K2TaSBr5 [I4mm] by PET-OMAD-S (machine-learned potential) (remark: without LO-TO splitting) → highest optical phonon frequency at Γ 462 cm-1
Sr2TiSnO6 [Fm-3m] by r²SCAN (remark: doubtful) → CBM effective mass 3.30 m₀